Calculated properties

crystal; space group; case; functional; remark; result
trigonal BaAlSnH (barium aluminum tin hydride); P3m1, No. 156; -; mTASK; -; average electron effective mass 0.30 m0
orthorhombic FrAgS (francium silver sulfide); Cmcm, No. 63; (100)-oriented surface, slab thickness = 10.7 Å; r2SCAN+SOC; doubtful: it includes the strain energy of another functional's geometry; surface formation energy 0.17 J m⁻²
trigonal Cs2CeCl6 (cesium cerium chloride); P-3m1, No. 164; (0001)-oriented surface, slab thickness = 12.0 Å; DFT (PBEsol); -; surface formation energy 0.06 J m⁻²
orthorhombic LaPt2Ge (lanthanum platinum germanide); Cmcm, No. 63; -; r2SCAN meta-GGA; -; V/N 20.7 Å³ per atom
CuAsTe3; Cmc21; (100) surface, 8.5 Å film; r2SCAN meta-GGA; -; "mean NN distance 2.616 Å; extent of the slab's atomic coordinates along the surface normal 7.457 Å; minimum distance between any two atoms 2.518 Å"
monoclinic Tl3ClBr2; C2/m, No. 12; -; r2SCAN meta-GGA; -; "cell parameter a 8.092 Å; lattice constant b 13.99 Å; cell length c 4.669 Å"
orthorhombic Mg2GaSbN4; Pmc21, No. 26; -; DFT (PBEsol); doubtful; directionally averaged hole effective mass (harmonic mean) 1.454 m0
La4Y3AlO12; P-1; -; r2SCAN meta-GGA; -; V/N 14.2 Å³ per atom
hexagonal Hf2Cr3Si (hafnium chromium silicide); P63/mmc, No. 194; Ge-for-Si substitution, 25% Ge doping; r2SCAN meta-GGA; -; "cell parameter a 4.966 Å; cell length c 8.260 Å; average bond length at the dopant site (6 nearest neighbors) 2.572 Å; volume change per atom 0.625 %"
trigonal SrLaAg2Ge2 (strontium lanthanum silver germanide); P-3m1, No. 164; neutral vacancy on the Sr sublattice, 24-atom supercell, elemental reference states; HSE06 hybrid DFT; doubtful: it includes the strain energy of another functional's geometry; energy of formation 3.95 eV
SnPtS4; P-3m1; neutral Sn interstitial, 36-atom cell, from the pure elements; DFT-LDA; doubtful: it includes the strain energy of another functional's geometry; energy of formation 0.05 eV
tetragonal intermetallic Pd8In2Bi; P4/mmm, No. 123; neutral native Bi interstitial, supercell size: 33 atoms; N12; doubtful: the average over energy may be far from the value at the Fermi level itself, and can even change the other way; density of states within about 0.4 eV of the Fermi energy 0.403 states/eV per atom
trigonal Ag2Cr2TiSe6 (silver chromium titanium selenide); P-31m, No. 162; (10-10)-oriented surface, slab thickness = 16.3 Å; r2SCAN meta-GGA; -; ionization potential 5.12 eV
tetragonal intermetallic BaCaLa; P4/nmm, No. 129; neutral Ca-on-La antisite, supercell size: 24 atoms; HSE12s; -; density of states within about 0.4 eV of the Fermi energy 1.273 states/eV per atom
hexagonal Ca3STe2; P63/mmc, No. 194; -; DFT-LDA; -; calculated bandgap energy 1.43 eV
tetragonal intermetallic Ta4Al5; I4/mmm, No. 139; -; SevenNet-l3i5 (machine-learned potential); -; "VRH shear modulus G 36.64 GPa; Hill-averaged Young's modulus 101.8 GPa; elastic tensor component C11 204.1 GPa; elastic tensor component C12 101.3 GPa; elastic tensor component C13 145.5 GPa; elastic tensor component C33 183.6 GPa"
orthorhombic Al4CO4; Cmc21, No. 36; Cl-for-C substitution, 1 out of 4; DFT (PBEsol); -; "M_tot per cell 1 Bohr magnetons; highest spin magnetic moment among all atomic sites 0.053 Bohr magnetons"
tetragonal intermetallic Pd2CuAl4; P4/mmm, No. 123; -; vdW-DF-C09; -; density of states within about 0.4 eV of the Fermi energy 0.299 states/eV per atom
orthorhombic CrMo2WPt4Pd4; Pmm2, No. 25; -; DFT (PBEsol); -; net magnetization 0.12 Bohr magnetons per atom
orthorhombic intermetallic ZrInSn; Cmcm, No. 63; -; MACE-MPA-0 (machine-learned potential); -; compression modulus 88 GPa
La2CoPt3Ge4; C222; -; DFT (PBEsol); -; "cell parameter a 6.063 Å; lattice constant b 6.082 Å; cell length c 10.05 Å"
tetragonal ordered CdS0.25Se0.25Te0.5; P-4m2, No. 115; neutral Te-on-Se antisite, 32-atom supercell, elemental reference states; r2SCAN+SOC; doubtful: it includes the strain energy of another functional's geometry; energy of formation 0.41 eV
triclinic In6GaAs7 (indium gallium arsenide); P1, No. 1; Te-for-As substitution (site 3 of 4), 1 out of 14; r2SCAN meta-GGA; -; "cell parameter a 6.101 Å; lattice constant b 7.449 Å; cell length c 9.668 Å; average bond length at the dopant site (4 nearest neighbors) 2.900 Å; volume change per atom 2.922 %"
trigonal intermetallic Ru4IrNi2; P3m1, No. 156; Mn-for-Ni substitution (site 4 of 4), 25% Mn doping; HSE12; -; density of states within about 0.4 eV of the Fermi energy 0.566 states/eV per atom